Computed values

## Co1 F6 Ga1 In1 [C2]
AM05 results
magnetic moment: 0.33 μB per atom